First-principles data

With HSE06, we obtain for cubic YHO (F-43m) a computed Eg (direct) of 5.46 eV and a computed Eg^SOC of 4.97 eV. As measured, YHO (fcc) has an optical gap of 3.6 eV (film, direct allowed transitions, approximate value).
With r2SCAN+rVV10, we obtain for the (001) surface of InSb2Se3S3 (P2/m) a surface energy σ of 0.15 J/m2.
Calculations on BaSr2La9Cu6N12 (Amm2) with r2SCAN yield an enthalpy of formation of -1.04 eV/atom.
Calculations on the (102) surface of RuSbAs (P212121) with RPBE yield an adsorption energy of intact H2 (RPBE) of -0.36 eV.
With HSEsol, we obtain for La2ZnO2Te2 (P-4m2) an enthalpy of formation of -2.45 eV/atom.
With r2SCAN, we obtain for Rb17Sc3In16Hf2O40 (Pm) a V/N of 15.8 Å³/atom.
With r2SCAN, we obtain for Ag4HgCdGe2S8 (P-4) a G of 15 GPa and an elastic modulus (E) of 41 GPa.
With the study of doping limits (r2SCAN, against HSE06's band edges), we obtain for AgCu2AsS4 (I-4) an n-type doping limit below the conduction band minimum of 0.32 eV.
Calculations on Ta3Sb (Pm-3n) with r2SCAN yield a computed band-gap energy of 0.00 eV. When Ta3Sb (Pm-3n) is measured, the band gap is 0 eV (A15, a metal, no gap).
Calculations on Y3CuO6 (P-1) with r2SCAN+U+rVV10 yield a density ρ of 5.55 g/cm3 and a ΔE vs. competing phases of 31 meV per atom.
Calculations on Cs2Ba5S2 (P-3m1) with r2SCAN+rVV10 yield a maximum on-site magnetic moment of 0.13 μ_B, a Js of 0.06 T and a magnitude of the spin polarization at the Fermi level of 19 %.
Calculations on the (100) surface of Cs2Bi6O3S6Cl2 (C2/m) with r2SCAN+rVV10 yield a surface energy σ of 0.17 J/m2.
Calculations on MgAl2Te4 (P63mc) with HSE06 yield a computed Eg (direct) of 1.38 eV.
With r2SCAN, we obtain for HfO2 (Pbca) an enthalpy of formation of -3.76 eV/atom. Experimentally, HfO2 (phase not stated) has a formation enthalpy of -1113.7 kJ/mol.
Calculations on the (11-20) surface of ScNbFeAl3 (P-3m1) with r2SCAN yield a surface energy σ of 1.85 J/m2.
With HSE06, we obtain for Pd3Se4 (Fd-3m) a computed band-gap energy of 0.00 eV.
With r2SCAN, we obtain for the (0001) surface of Hf3O (R-3c) a workfunction of 4.29 eV.
With HSE06, we obtain for Zn2NiRe2TeO14 (P-3) a computed band-gap energy of 2.67 eV.
Calculations on CsLa2AgSe4 (R3m) with HSE06 yield a computed Eg (direct) of 2.70 eV and a computed Eg^SOC of 2.29 eV.
Calculations on MnTi7O16 (P2/m) with r2SCAN yield a maximum on-site magnetic moment of 2.49 μ_B, a Js of 0.00 T and an energy advantage of parallel spin alignment over the best alternative arrangement of -3 meV per magnetic atom.
With HSE06, we obtain for InAl3BN5 (P21) a V/N of 10.1 Å³/atom.
With r2SCAN, we obtain for rammelsbergite (NiAs2) (Pnnm) a G of 68 GPa and an elastic modulus (E) of 172 GPa.
With BEEF-vdW, on RPBE's structures, we obtain for a Nb4O5(010) slab (Cmmm) (slab: large) an E_ads(H) from BEEF-vdW of 0.15 eV.
Calculations on Zn2(NH2)F3 (P21) with HSE06 yield a V/N of 15.5 Å³/atom.